DFT results

O vacancy near the interface of SiO2 on the polar faces of 4H-SiC, 3.8 Å from the C-face 4H-SiC (000-1) interface (interface 2) into the amorphous SiO2, bonded to 2 Si by HISS (remark: one site in one model; the same calculation in HSE06 missed its lab check) => trap energy E_T − E_V for the +2/0 transition, with E_V of 4H-SiC 1.85 eV